Computed values

Crystal	Case	Method	Remark	Core-level Mo 3d5/2 binding energy (from the Fermi level, calibrated to one measured line) [eV]	Core-level Mo 3d5/2 binding-energy shift (relative to the substrate's own line) [eV]
0.5 ML O(3-fold hollow)/Mo(110)-(2×1)	surface Mo atom (bonded to O and 10 Mo, and to 2 O of the adsorbate; 1.1 Å below the adsorbate-free surface's top heavy atom) beside reacted RuO4 (split into O3Ru (on Mo) and O (on Mo)), coverage 0.89 per nm²	RPBE ΔSCF on r2SCAN+rVV10 geometries	its lab check passed, but had no case like this; other products may be lower	228.38	0.48